| formula | space group | case | functional | result |
|---|---|---|---|---|
| KSbSeTe | R3m | - | hybrid DFT (HSE06) | a-axis lattice constant 4.317 angstrom; c 24.00 angstrom; calculated density 4.725 g cm⁻³; average nearest-neighbor distance 3.047 angstrom |
| Sr2GaP2O8F2 | P21/c | +0.75% biaxial strain in the (001) plane | DFT (r2SCAN) | strain energy 0.673 meV per atom; mean in-plane stress σ_∥ (positive = tensile) 1.125 GPa |